Calculated properties

Crystal & Symmetry & System & Theory & Remark & Result \\
\hline
one Hf-for-Si substitution 3.1 Å deep in PtSi(011) with Si termination & - & lattice constants ordered b < a < c & rev-vdW-DF2 & this method missed its lab check on pure metals & substitution energy of Hf for Si relative to bulk Hf and bulk Si -0.27 eV; energy of segregation from the corresponding site 5.1 Å deep to this site (negative if favorable) -0.45 eV \\
gaseous FeF & - & name: iron monofluoride & ωB97X-D3(BJ) & a ground state's spin is unsure & Fe partial atomic charge (Hirshfeld) 0.35 e; F partial atomic charge (Hirshfeld) -0.35 e; Hirshfeld spin density on Fe 4.80; Hirshfeld spin density on F 0.20 \\
initial complex of NiCl$_2$ with Si$_2$H$_6$ on the gas-phase ligand-exchange pathway to NiHCl + SiH$_3$SiH$_2$Cl & - & total spin 1 & r²SCAN-D4//ωB97X-D3(BJ) & not checked against measurements & ΔH_298 with respect to the isolated reactants -40.7 kJ mol⁻¹ \\
hydroxylated wurtzite ZnO(0001), with 5.6 bridging OH per nm² & - & surface Zn atom (bonded to 4 O; 1.3 Å below the adsorbate-free surface's top heavy atom; one of 2 alike) beside reacted acetylacetone (enol) (split into C5H7O2 (on Zn) and H (on O)), coverage 0.92 per nm² & r²SCAN ΔSCF on r²SCAN+rVV10 geometries & the slab has an unscreened polarization field; the slab's own field lowers the top's lines by roughly 0.2 eV against the substrate's; other products may be lower & zinc 2p3/2 core-electron binding energy shift (ΔCEBE) from the same level in the substrate 0.45 eV; initial-state part of BE(Zn 2p3/2) − BE(substrate Zn 2p3/2) 0.27 eV \\
the reaction NO* → N* + O* on Si-terminated NiSi2(111) & - & - & harmonic transition-state theory on optB88-vdW//rev-vdW-DF2 & the same calculation in rev-vdW-DF2 missed its lab check on barriers & log10(k$_{rev}$/s⁻¹) at 300 °C, per site at unit coverages -2.3 \\
gas-phase dissociative electron attachment e⁻ + Ni(EtCp)H → NiH⁻ + EtCp & - & - & r²SCAN-D4//ωB97X-D3(BJ) & not checked against measurements; a ground state's spin is unsure & thermodynamic threshold (T = 0 K) 2.43 eV \\
TaN & P-6m2 & free-standing 0.72 nm thick (0001) film, 5 atomic layers, both faces Ta-terminated, with 6.7 O atoms/nm² adsorbed in an ordered layer on the top face & r2SCAN & not checked against measurements; for the clean film: magnetic here, unlike the bulk, perhaps spuriously; for the clean film: not relaxed again in its lowest spin state & adsorption energy per O atom relative to ½ O$_2$ (negative = bound, no ZPE) -5.69 eV \\
neon–silver neutral-atom pair in isolation & - & b = 0 trajectory on the lowest electronic state found, as a function of relative translational energy & scalar-relativistic LDA & not checked against measurements & minimum internuclear distance at a collision energy of 1000 eV 0.4876 Å; minimum internuclear distance at a collision energy of 3000 eV 0.3199 Å \\